Computed values

Formula, Space group, Functional, ρ [g/cc], Decomposition energy (negative if stable) [meV atom⁻¹], Cohesive energy E_c [eV/atom]
LiBiSe2, R-3m, r2SCAN meta-GGA, 6.39, -14, 3.05
BeIn2S4, I-42m, r2SCAN meta-GGA, 3.81, 19, 3.79